Within revTPSS, Mg3Ge2CN6 (space group C2/m) (remark: doubtful: it includes the strain energy of another functional's geometry) is found to have an E_mix (ref. MgCN₂ and MgGeN₂, both R3̄m) of 350.0 meV atom⁻¹.